SrCaZnBi$_{2}$ (Cmc2$_{1}$), p-type conduction / HSE06 + spin-orbit coupling / absolute Seebeck coefficient S(T = 300 K) at doping level N = 1e+18 cm⁻³: -12 μV/K / absolute Seebeck coefficient S(T = 300 K) at doping level N = 1e+19 cm⁻³: 0 μV/K / absolute Seebeck coefficient S(T = 300 K) at doping level N = 1e+20 cm⁻³: 47 μV/K
Gd$_{2}$Hf$_{2}$O$_{5}$S$_{2}$ (I4/mmm), 600 K / r²SCAN / median speed of the phonons responsible for heat conduction along the hardest heat-flow direction: 1.9 km s⁻¹ / κ-weighted median phonon lifetime for transport along the least conductive direction: 21 ps
PbFCl-type terbium oxychloride, conduction electrons / r2SCAN + spin-orbit coupling / peak relaxation-time-normalized power factor at 300 K with S at least 100 μV K⁻¹ in absolute value: 3.1 ×10¹⁰ W/(m K² s)
Sr$_{3}$CaO$_{4}$ (Pm-3m) / r²SCAN / static ε$_{r}$: 39.4